DFT results

compound  space group  theory  remark  formation energy per atom [eV/atom]
Ba2ScBiNb2O9  Cmmm, orthorhombic  DFT (r2SCAN)  -  -2.9
Bi2RuAlO6  R-3m  DFT (r2SCAN)  -  -1.6
YRuZn4  F-43m  MS2  -  -0.3
CuAu6Al intermetallic  P4/mmm, tetragonal  MACE-MPA-0 (machine-learned potential)  -  -0.1
BaCa2Zn2Ga2 intermetallic  R-3m, rhombohedral  rSCAN  doubtful: it includes the strain energy of another functional's geometry  -0.4
Au2CuIn  I-4m2  r2SCAN+SOC  doubtful: it includes the strain energy of another functional's geometry  -0.1
Hf2Ti2BiSb (hafnium titanium bismuth antimonide)  I4mm, tetragonal  vdW-DF-cx  doubtful: it includes the strain energy of another functional's geometry  -0.4
Ti6CoAu intermetallic  I4/mmm, tetragonal  DFT (PBEsol)  -  -0.2